Calculated properties

pristine AlN(10-10), ordered monolayer of the sulfonic acid C4H10O3S (R-SO3H → RSO3* + H*, R = butyl, H* on a surface anion)
functional: optB88-vdW on rev-vdW-DF2 geometries
remark: not checked against measurements; a small difference, which magnifies errors
energy change per molecule added on taking the packing density from 2.59 to 3.24 per nm² (negative if energy is released): -5.9 eV
energy change per molecule added on taking the packing density from 3.24 to 4.32 per nm² (negative if energy is released): -3.0 eV

gallium nitride, pair made of a lithium dopant on a gallium site and an indium dopant on a gallium site, charge -2, atom: In with 4 N at 2.06 to 2.14 Å, part of the defect
functional: DFT-r2SCAN
ground-state Bader charge of In: 1.53 e

amorphous Ga-Zn mixed oxide with a molar Ga-to-Zn ratio of 1:2, Zn atom (bonded to 4 O; 3.92 Å from the defect) at an O vacancy holding one H (charge +1; as H on metal; the missing O was bonded to 1 Ga and 2 Zn; nearest metals Ga at 1.7 Å, Zn at 1.9 Å, Zn at 3.3 Å, Zn at 3.3 Å and Ga at 3.3 Å)
functional: LAK on r2SCAN geometries
remark: such values missed their lab check; a learned potential made the glass
nuclear quadrupole coupling constant C_Q of ⁶⁷Zn: 20.8 MHz

gallium arsenide in F-43m, Bi replacing As at the Ga-core Frank partial of vacancy type, b = 1/3⟨111⟩, line direction ⟨110⟩, stacking fault on (111), lowest-energy core structure found, one defect per 16.0 Å of dislocation line
functional: HSE06 on r2SCAN geometries
remark: not checked against measurements
most stable charge state at the dislocation core with the Fermi level at mid-gap: 0.00 e
most stable charge state in the bulk with the Fermi level at mid-gap: 0.00 e

bare Cu(111), intact adsorbed SiH2(NMe2)2, coverage 1.14 per nm²
functional: r2SCAN on r2SCAN+rVV10 geometries
work function Φ of the adsorbate/substrate system: 3.47 eV

bare La2O3(0001) in its hexagonal polymorph, ordered monolayer of the sulfonic acid C18H38O3S (R-SO3H → RSO3* + H*, R = octadecyl, H* on a surface anion), surface density 2.99 molecules per nm², 2 in each cell
functional: BEEF-vdW on rev-vdW-DF2 geometries
remark: not checked against measurements; includes a rearrangement of the surface
energy change per molecule on reaction of the gas with the uncoated surface (negative if energy is released): -3.42 eV

wurtzite AlN alloyed with Zn and Ti at 8.33% and 8.33% of the cation sites, respectively, (0001) thin film, in-plane biaxial strain +1%, one Al40Zn4Ti4N48 quasirandom supercell, homogeneous ferroelectric switching along the path through the planar h-BN-like configuration
functional: DFT-PBEsol
remark: not checked against measurements
polarization reversal barrier: 251.4 meV per formula unit
ΔE between final and initial polarization states, E_final − E_initial, with dopants kept on their original sites: 2.7 meV per formula unit
switched charge density along c divided by two (P_s): 124.2 μC cm⁻²

amorphous In-Zn mixed oxide with a molar In-to-Zn ratio of 1:2, O atom (neighbours Zn at 1.97 Å (which has 4 O), Zn at 1.97 Å (5 O), In at 2.16 Å (5 O), In at 2.21 Å (5 O); 3.61 Å from the defect) at an O vacancy (charge +2; the missing O was bonded to 2 In and 2 Zn; nearest metals Zn at 2.1 Å, Zn at 2.3 Å, In at 2.4 Å, In at 2.4 Å and Zn at 2.8 Å)
functional: r2SCAN with half a core hole
remark: such values missed their lab check; a learned potential made the glass; includes a lasting rearrangement of the glass
chemical shift of the O K absorption edge onset vs. the same atom with the defect absent: -0.05 eV
shift in the center of gravity of the O K-edge absorption relative to the same atom without the defect: 0.15 eV

zinc-blende BP in F-43m, Sr on B's site, in the growth that favours it most, with chemical potentials relative to the elements of -1.94 eV for Sr and -0.44 eV for B
functional: r2SCAN with HSE06 band edges
remark: not converged with the cell's size; not checked against measurements
charge-state +1 formation energy (E_F at the VB maximum): 8.67 eV
charge-state 0 formation energy (E_F at the VB maximum): 9.18 eV
charge-state -1 formation energy (E_F at the VB maximum): 10.36 eV
defect formation energy E^f for a mid-gap Fermi level: 9.18 eV

indium phosphide, pair made of a phosphorus antisite on the indium site and a beryllium dopant on an indium site, charge -1, Cs symmetry, local vibrational mode: the 2nd highest of 13 found about its light atoms
functional: HSE06 at r2SCAN's lattice
remark: further local modes may be missing; the cell may be too small
harmonic wavenumber for a supercell of 64 lattice sites with single-k-point sampling: 479 cm⁻¹

ordered AlSb0.5As0.5 in P-4m2, tin dopant on an arsenic site, chemically ordered alloy
functional: G₀W₀@r2SCAN + r2SCAN+rVV10 relaxation energies
remark: spin-orbit coupling matters here, and is left out; not converged with the cell's size; not checked against measurements
(0/-1) defect level above the top of the valence band: 0.45 eV

V_O near the a-SiO2/1L-MoS2 interface, 2-coordinated site (all Si) in amorphous SiO2, 4.0 Å away from interface 2
functional: HSE06+D3(BJ)
remark: one site in one model
net spin moment of the cell at charge 0: 0.00 μ_B
d_min(Si–Si) across the vacancy, q = 0: 2.43 Å